* germanium (111), monolayer hydrogen-terminated (one H per top Ge atom), after 0.8 H per nm² are replaced by fluorine, reaction H(surface) + HF(g) → F(surface) + H2(g), 1.25 nm² cell: HSE06//r2SCAN+rVV10 (remark: r2SCAN+rVV10 missed its lab check on metals) mean reaction energy between zero coverage and this coverage -0.22 eV
* bare Rh(111) following bromine adsorption, 12.1 × 10¹⁴ cm⁻² Br added, reaction HBr(g) → Br(surface) + 1/2 H2(g), 0.75 nm² cell: r2SCAN+rVV10 (remark: this method missed its lab check; a rebuilt layer, which a real surface needn't reach; r2SCAN+rVV10's magnetism here may be an artefact) mean reaction energy between zero coverage and this coverage -0.90 eV
* W(110) precovered with 0.5 ML O in threefold hollow sites (2×1), with 7.1 F/nm² then adsorbed, reaction 1/2 F2(g) → F(surface), 1.13 nm² cell: rev-vdW-DF2//r2SCAN+rVV10 (remark: r2SCAN+rVV10 missed its lab check; a rebuilt layer, which a real surface needn't reach) mean reaction energy between zero coverage and this coverage -3.63 eV, coverage-averaged reaction energy, 3.5 nm⁻² → this coverage -3.51 eV
* Cl-adsorbed diamond(100) (θ = 2.0 Cl/nm², clean starting surface: 2×1, symmetric dimers), reaction HCl(g) → Cl(surface) + 1/2 H2(g), 1.01 nm² cell: r2SCAN+rVV10 (remark: this method missed its lab check on metals; r2SCAN+rVV10's magnetism here may be an artefact) mean reaction energy between zero coverage and this coverage -1.31 eV
* initially bare monoclinic WO3(001), after adsorbing 2.8 HCl per nm², reaction HCl(g) → HCl(surface, split or whole), 1.08 nm² cell: HSE06//r2SCAN+rVV10 (remark: not checked against measurements) mean reaction energy between zero coverage and this coverage -0.45 eV, coverage-averaged reaction energy, 1.8 nm⁻² → this coverage -0.47 eV
* Si(100)-(2×1), with one Br on each dimer atom, after replacing 3.4 Br per nm² by F, reaction Br(surface) + HF(g) → F(surface) + HBr(g), 1.18 nm² cell: r2SCAN+rVV10 (remark: this method missed its lab check on metals) mean reaction energy between zero coverage and this coverage -0.15 eV, coverage-averaged reaction energy, 1.7 nm⁻² → this coverage -0.14 eV
* TiO2-terminated tetragonal SrTiO3 (001), originally clean, after adsorbing 9.9 HF per square nanometre, reaction HF(g) → HF(surface, split or whole), 1.21 nm² cell: rev-vdW-DF2//r2SCAN+rVV10 (remark: not checked against measurements; a rebuilt layer, which a real surface needn't reach) mean reaction energy between zero coverage and this coverage -1.50 eV, coverage-averaged reaction energy, 7.4 nm⁻² → this coverage -1.05 eV
* rearranged form of bare C54-TiSi2(001), after adsorbing 11.5 O per nm², reaction 1/2 O2(g) → O(surface), 1.57 nm² cell: r2SCAN+rVV10 (remark: not checked against measurements; a rebuilt layer, which a real surface needn't reach; r2SCAN+rVV10's magnetism here may be an artefact) mean reaction energy between zero coverage and this coverage -4.21 eV, coverage-averaged reaction energy, 7.7 nm⁻² → this coverage -4.18 eV
* initially bare InP(110), after adsorbing 4.1 Br per nm², reaction Br(g) → Br(surface), 1.47 nm² cell: RPBE//r2SCAN+rVV10 (remark: r2SCAN+rVV10 missed its lab check on metals; a rebuilt layer, which a real surface needn't reach) mean reaction energy between zero coverage and this coverage -2.42 eV
* GaAs(110) + 4.4 F/nm² (adsorbed on the bare surface), reaction HF(g) → F(surface) + 1/2 H2(g), 1.35 nm² cell: HSE06//r2SCAN+rVV10 (remark: r2SCAN+rVV10 missed its lab check on metals; a rebuilt layer, which a real surface needn't reach) mean reaction energy between zero coverage and this coverage -0.45 eV
* bare Ru(10-10) following nitrogen adsorption, 17.4 × 10¹⁴ cm⁻² N added, reaction NH3(g) → N(surface) + 3/2 H2(g), 0.92 nm² cell: rev-vdW-DF2//r2SCAN+rVV10 (remark: r2SCAN+rVV10 missed its lab check; a rebuilt layer, which a real surface needn't reach; r2SCAN+rVV10's magnetism here may be an artefact) mean reaction energy between zero coverage and this coverage 0.71 eV
* CoSi2(111) with an Si-Co-Si surface trilayer, originally bare, with an adsorbed O density of 0.9 atoms nm⁻², reaction O(g) → O(surface), 1.10 nm² cell: rev-vdW-DF2//r2SCAN+rVV10 (remark: not checked against measurements) mean reaction energy between zero coverage and this coverage -5.67 eV
* F/4H-SiC(11-20) at 29.8 F per nm², starting from the bare surface, reaction 1/2 F2(g) → F(surface), 1.07 nm² cell: RPBE//r2SCAN+rVV10 (remark: r2SCAN+rVV10 missed its lab check on metals; a rebuilt layer, which a real surface needn't reach) mean reaction energy between zero coverage and this coverage -3.50 eV, coverage-averaged reaction energy, 22.4 nm⁻² → this coverage -2.96 eV
* initially bare rutile SnO2(110), after replacing 7.0 O per nm² by S, reaction O(surface) + H2S(g) → S(surface) + H2O(g), 1.29 nm² cell: HSE06//r2SCAN+rVV10 (remark: not checked against measurements; sensitive to the slab's thickness) mean reaction energy between zero coverage and this coverage -0.44 eV, coverage-averaged reaction energy, 4.7 nm⁻² → this coverage -0.24 eV
* bare Mo(211) following nitrogen adsorption, 2.1 × 10¹⁴ cm⁻² N added, reaction N(g) → N(surface), 0.97 nm² cell: RPBE//r2SCAN+rVV10 (remark: r2SCAN+rVV10 missed its lab check; its electronic state is in doubt; r2SCAN+rVV10's magnetism here may be an artefact) mean reaction energy between zero coverage and this coverage -6.16 eV
* bare Al(100) following iodine adsorption, 9.4 × 10¹⁴ cm⁻² I added, reaction I(g) → I(surface), 1.27 nm² cell: r2SCAN+rVV10 (remark: this method missed its lab check; a rebuilt layer, which a real surface needn't reach) mean reaction energy between zero coverage and this coverage -2.50 eV